Simulation summary

crystal, symmetry, system, method, result, expt.
Ca3Ta4Nb2O12, Pmm2, -, r²SCAN, atomic volume 12.5 Å3/atom, -
Bi2BeB2O7, P-421m, -, HSE06, computed energy gap 3.74 eV, -
Cu2MgIn2S5, Cm, -, r²SCAN's bands fitted to HSE06's (with spin-orbit coupling), input bandgap (HSE06+SOC) 1.26 eV, -
ordered CdSb0.5As0.5, P212121, -, r²SCAN+rVV10, shear modulus G 23 GPa; Young's modulus E 61 GPa, -
Ba2PbTiO6, Fm-3m, -, r²SCAN, atomic volume 14.1 Å3/atom, -
indium tribromide, P-3, -, r²SCAN, incompressibility 24 GPa, -
MgCdHf2N4, R3m, -, r²SCAN+rVV10, net magnetization 0.00 Bohr magnetons per atom, -
In2BiTe, P4/mmm, -, PBEsol, formation energy per atom -0.13 eV per atom, -
CaCu2O4, I41/a, "gap: own, wavelength: 365, period: 100, width: 30, height: 150", "Meep, on r²SCAN", wire grid polarizer contrast ratio at 365 nm 20.5 dB; wire-grid polarizer transmittance at 365 nm 64 %, -
Ba2GaBi2P2, Cccm, -, r²SCAN+rVV10, formation energy per atom -0.79 eV per atom, -
ordered Hf0.5Zr0.5N, P63/mmc, (20-21) surface, r²SCAN, γ_surf 2.26 J m-2, -
Fe2O3, C2/m, -, HSE06, net magnetization 0.00 Bohr magnetons per atom, Fe2O3 (maghemite (γ)): saturation moment per atom = 0.5 μB